Compound	Symmetry	Theory	Optical reflectivity R at 450 nm [%]	Optical reflectivity R at 550 nm [%]	Optical reflectivity R at 633 nm [%]	Optical reflectivity R at 650 nm [%]
Au2AgPtCa4	R-3m, no. 166	r²SCAN	46	63	56	53
La2Au3Al4Sn	P-4m2	r²SCAN	54	53	54	54
AuPd3B	Pm-3m, no. 221	r²SCAN	58	65	65	64
YPdAs2	I4/mmm	r²SCAN	50	49	54	56
CoTaSi	P21/m, no. 11	r²SCAN	51	54	55	56
Sc4Pt2Cu3	P-3m1	r²SCAN	39	55	61	62
Pt4PdNb5	P4/mmm, no. 123	r²SCAN	55	63	65	65
Sn4PtLa2	Amm2, no. 38	r²SCAN	46	51	53	53
Ir12Ba7B12	R-3m, no. 166	r²SCAN	41	41	41	40
Pd3BiP	Imma	r²SCAN	54	55	52	52
AuVTi	P4/nmm, no. 129	r²SCAN	57	53	54	54
ZnPtCa	P-62m, no. 189	r²SCAN	46	67	64	63